Simulation summary

Task: estimate the r2SCAN+rVV10 result for EtSH adsorbed on Ir(111), with a quarter layer of O in fcc hollows (2×2) (non-dissociative adsorption, θ = 0.98 nm⁻²).
Answer: shortest S-Ir bond length between adsorbate and surface 2.32 Å and largest-magnitude change in S-H bond length on adsorption (signed) 0.010 Å